DFT results

| Compound | System | Theory | Remark | Kinetic energy (KE) of the bombarding particle after 60.2 fs [eV] | Kinetic energy (KE) of the bombarding particle after 80.1 fs [eV] | Kinetic energy (KE) of the bombarding particle after 163.8 fs [eV] | Kinetic energy (KE) of the bombarding particle after 220.8 fs [eV] | Kinetic energy (KE) of the bombarding particle after 247.8 fs [eV] | Kinetic energy (KE) of the bombarding particle after 301.6 fs [eV] |
|---|---|---|---|---|---|---|---|---|---|
| bare m-HfO2(-111) surface | one impact of a neutral 25 eV Xe atom, normal impact, in-plane distance from the aim point 0.80 Å for O (depth 1.2 Å) and 1.59 Å for Hf (depth 1.2 Å), sample at 0 K, depths referenced to the topmost host atom, negative outward | r2SCAN molecular dynamics | one trajectory, not a mean | 7.96 | 3.93 | 2.27 | 3.79 | 3.99 | 4.01 |